Computed values

Sr-site-substituted SrTiO3 in the perovskite structure (3 Ba per 4 f.u.), lowest arrangement found, (111) film at -2% biaxial strain, space group Pm, pseudocubic axes a ≤ b ≤ c, single domain at 0 K and fixed strain by LDA (remark: the same calculation in r2SCAN+rVV10 missed its lab check; functionals disagree over twofold along one direction; functionals disagree on how polar it is; for one orientation of the dopants; the cell is polar, so this may be a frozen ferroelectric's response; omits the quantum motion that keeps real SrTiO3 non-polar) → mean static relative permittivity 283, static relative permittivity along the film normal 335, static dielectric constant along a 307, static dielectric constant along b 272, static dielectric tensor component εcc 272
4H-SiC(0001) with a monolayer of OH (one on each top Si site), surface O atom (bonded to H and Si, and to Hf of the adsorbate; level with the adsorbate-free surface's top heavy atom; one of 2 alike) beside the adsorbed product of the step O-H* + HfCl4 → O-HfCl3* + HCl, coverage 1.02 per nm² by r²SCAN+rVV10 (remark: an idealized termination; the product may have lower forms) → bond length d(O-H) 0.97 angstrom, bond length d(O-Si) 1.69 angstrom, substrate–adsorbate bond distance d(O–Hf) 2.35 angstrom
p(2×2) asymmetric-dimer model of clean Si(100), one impact of a neutral 50 eV Ar atom, incident at 30° from the normal, on a line that passes 0.40 Å from Si 0.7 Å below the top and 1.33 Å from Si 1.4 Å below the top, slab at 0 K by r²SCAN molecular dynamics (remark: the slab is thin for this impact; one trajectory, not a mean) → residual kinetic energy of the retained atoms when the run ends at 397 fs 6.27 eV, ΔE_pot at end of run (397 fs) 12.24 eV, final energy loss to the surrounding solid through damping after 397 fs 24.46 eV
the gas-phase dissociative electron attachment e⁻ + C2F2 → C2F⁻ + F, parent molecule: difluoroacetylene by r²SCAN-D4//ωB97X-D3(BJ) (remark: not checked against measurements) → thermochemical threshold Eth(0 K) 2.22 eV
gas-phase silyl group transfer between RhCl(CO)2 and SiH4 producing Rh(SiH3)(CO)2 and HCl by ωB97M-V//ωB97X-D3(BJ) → Eckart κ(T) for the highest transition state at T = 100 °C 1, Eckart κ(T) for the highest transition state at T = 200 °C 1, Eckart κ(T) for the highest transition state at T = 300 °C 1, Eckart κ(T) for the highest transition state at T = 400 °C 1
bare Ti(0001), reaction MoCl5 → MoCl4* + Cl* (dissociative adsorption), 1.19 nm² cell by transition-state theory on RPBE//r²SCAN+rVV10 (remark: r2SCAN+rVV10 missed its lab check on barriers; its electronic state is in doubt; r2SCAN+rVV10's magnetism here may be an artefact) → log10 k (s⁻¹) for barrier crossing from the adsorbed state, 100 °C 11.7, log10 k (s⁻¹) for barrier crossing from the adsorbed state, 200 °C 11.8, log10 k (s⁻¹) for barrier crossing from the adsorbed state, 300 °C 12.0, log10 k (s⁻¹) for barrier crossing from the adsorbed state, 400 °C 12.0
surface decomposition of SiBr2Cl2* to SiBr2Cl* + Cl* on the Si termination of TaSi2(10-12) by harmonic transition-state theory on r²SCAN+rVV10//rev-vdW-DF2 (remark: the same calculation in rev-vdW-DF2 missed its lab check on barriers) → log10 of the forward rate constant in s⁻¹ at 200 °C 4.8, log10 of the forward rate constant in s⁻¹ at 300 °C 6.1, log10 of the forward rate constant in s⁻¹ at 400 °C 7.1, log₁₀(k_−1/s⁻¹), reverse step, per site with θ = 1 for each reacting adsorbate, T = 300 °C -4.3, log10 of the reactive sticking coefficient at 300 °C -7.0
ZB AlN containing 8.33% boron (cation basis), stress-free, one quasi-random Al44B4N48 cell by HSE06 on r²SCAN+rVV10 geometries (remark: this method missed its lab check) → calculated band-gap energy (counting any defect levels) 4.43 eV
surface decomposition of SiH2F* to SiHF* + H* on the Si termination of NbSi2(10-12) by rev-vdW-DF2 (remark: this method missed its lab check; further bonds break past the saddle) → activation energy from the adsorbed reactant 0.11 eV
amorphous mixed oxide of indium, gallium and zinc in the atomic proportions 2:1:1, O atom (bonded to 1 In and 2 Ga at 1.83 to 2.13 Å), defect-free, quenched sample 3 by r²SCAN with semicore states (remark: such values missed their lab check; a learned potential made the glass) → oxygen-17 quadrupolar coupling C_Q 5.54 MHz
polar orthorhombic ZrO2 with Si substituting for 6.25% of the cations, (001) film at -3% biaxial strain, one quasi-random Zr30Si2O64 cell, single domain, axis 1 the long one and 3 along the polarization as counted from fluorite by r²SCAN+rVV10 (remark: not checked against measurements) → elastic constant C44 87 GPa, elastic constant C55 97 GPa, elastic constant C66 133 GPa
two-atom system of uncharged Mg and Ta in free space, lowest electronic state found, spin-unrestricted by scalar-relativistic CCSD(T) (remark: unlike r2SCAN's) → N↑ − N↓ at 0.3 Å separation 1, N↑ − N↓ at 0.6 Å separation 1, N↑ − N↓ at 2.4 Å separation 3, N↑ − N↓ at 2.6 Å separation 3
amorphous SiO2 surface with an OH density of 4.1 nm⁻², reaction O-H* + MoO2Cl2 → O-MoO2Cl* + HCl at a full inhibitor layer of (dimethylamino)trimethylsilane (bound by SiMe3(NMe2) + H* → SiC3H9* + C2H7N; 2.8 per nm²), less one molecule per cell,, 1.45 nm² cell, gas at 10 Pa by transition-state theory on optB88-vdW//r²SCAN+rVV10 (remark: not checked against measurements; one patch of a glass that a learned potential made; the slab has a lower form; with estimated vibrations) → Arrhenius parameter Ea for the rate constant from the adsorbed state at 400 °C 0.75 eV, decadic logarithm of the rate coefficient in s⁻¹ for reaction out of the adsorbed state at 400 °C 7.6, decadic logarithm of the reverse reaction rate constant, k in s⁻¹, at 400 °C 9.4, Ea,des of the gaseous product at 400 °C (Arrhenius) 0.33 eV, 400 °C desorption rate constant of the gaseous product, as log10(k/s⁻¹) 12.5, log10 of the reaction probability per impingement at T = 400 °C -5.6
amorphous mixed oxide of indium, gallium and zinc in the atomic proportions 3:2:1, In atom (bonded to 5 O; 3.97 Å from the defect) at an O vacancy holding one H (charge -1; as H on metal; the missing O was bonded to 3 In and 1 Ga; nearest metals Ga at 1.6 Å, In at 1.7 Å, In at 2.3 Å, In at 2.5 Å and Ga at 3.7 Å) by r²SCAN (remark: such values missed their lab check, which had only other elements; a learned potential made the glass; it may ionize in a larger cell; metals trap two of the electrons, and in HSE06 such forms are almost never as stable as charge +1) → C_Q(¹¹⁵In) 213 MHz, asymmetry parameter η of the electric field gradient tensor 0.63
two-atom system of uncharged Sr and Rh in free space, lowest electronic state found, spin-unrestricted by scalar-relativistic r²SCAN (remark: spin-contaminated, so the true ground state's may differ) → N↑ − N↓ at 0.4 Å separation 1
adsorbed N2O on clean CoSi2(111) with a Si–Co–Si triple layer as the outermost layer, coverage 0.91 per nm², reacted: split into N2 (on Co) and O (on Si), 1 N-O bond opened by vdW-DF2 (remark: not checked against measurements; other products may be lower) → adsorption energy with surface reaction, referenced to the gas-phase molecule (exothermic negative) -3.78 eV
adsorbed CFCO on Rh(211) by rev-vdW-DF2 → Bader charge on the adsorbate (net) -0.66 e, ΔΦ upon adsorption (1 adsorbate per 1.07 nm²) 0.34 eV, largest harmonic frequency of the adsorbed species 1304 cm⁻¹
gallium nitride (GaN), S_N-N_i complex, charge 0, Cs symmetry, local vibrational mode: the 2nd highest of 4 by RPBE at r²SCAN's lattice → ν_harm 798 cm⁻¹
intermediate in the aqueous cleavage of the Ge-O bond of GeH2(SiH3)-OH (a cluster model of SiGe) by OH⁻, 3 further explicit waters, etchant at 1 mol/L, associative path; at this point: adduct by ωB97M-V/SMD//B3LYP-D4 → Ge–O(leaving group) Wiberg bond index 0.42, IAO charge on the central Ge atom 0.65 e, intrinsic atomic orbital (IAO) charge of the departing oxygen -0.93 e
amorphous Al2O3 surface with an OH density of 7.2 nm⁻², Mo(CO)6 adsorbed on a full inhibitor layer of isopropanol (bound by iPrOH + OH* → C3H7O* + H2O; 3.6 per nm²), less one molecule per cell,, 1.11 nm² cell by r²SCAN+rVV10 (remark: one patch of a glass that a learned potential made; the slab has a lower form) → nearest-neighbour distance from the molecule's O to surface H 2.11 angstrom, vertical distance of the precursor's Mo above the undisturbed layer's highest heavy atom 0.9 angstrom, net Bader charge on the adsorbed molecule -0.04 e
nickel monoaluminide (NiAl) in Pm-3m, #221, (2 -1 1) surface, unreconstructed, vicinal to Al-ended (100), lowest-energy edge termination in PBEsol at midway chemical potentials, whose least coordinated atom is Al with 6 neighbours, stoichiometric by LDA on rescaled PBEsol geometries (remark: not checked against measurements) → work function 4.15 eV
amorphous-phase Ga2O3, O atom (neighbours Ga at 1.87 Å (which has 4 O), Ga at 1.91 Å (4 O), Ga at 1.94 Å (4 O); 2.06 Å from the defect) at an O vacancy (charge +2; the missing O was bonded to 3 Ga; nearest metals Ga at 1.9 Å, Ga at 2.0 Å, Ga at 2.1 Å, Ga at 2.7 Å and Ga at 2.9 Å) by r²SCAN (remark: such values missed their lab check; a learned potential made the glass) → oxygen-17 quadrupolar coupling C_Q 6.89 MHz, asymmetry parameter η of the electric field gradient tensor 0.18
a-In-Ga-O (cation ratio In:Ga = 3:1), O vacancy (charge +1; the missing O was bonded to 2 In and 1 Ga; nearest metals Ga at 1.8 Å, In at 2.5 Å, In at 2.6 Å, Ga at 2.9 Å and In at 3.6 Å) by LAK on r²SCAN geometries (remark: not checked against measurements; a learned potential made the glass; it may ionize in a larger cell; this form is never the stable one in HSE06) → standard deviation of the full EPR spectrum due to In, Ga and H hyperfine splittings 94.1 mT, RMS field spread σB of the whole In, Ga and H EPR hyperfine pattern about its center of gravity (largest single-nucleus contribution excluded) 12.9 mT, spin delocalization (participation ratio, fraction of the ~180-atom cell) 0.032
clean C54 TiSi2(001) surface, F atom (in C4F5; bonded to C; F-C 1.36 Å; one of 4 alike) of reacted octafluorocyclobutane (split into F (on Ti), C4F5 (on Ti) and 2 × F (on Si and Ti)), coverage 0.64 per nm² by PBEsol ΔSCF on r²SCAN+rVV10 geometries (remark: not checked against measurements; the thin slab distorts; the surface is metastable, as it has a lower form; other products may be lower) → F 1s BE shift (after adding the work function of the surface without adsorbates, reference: F attached to C in C4F8 vapor) -4.23 eV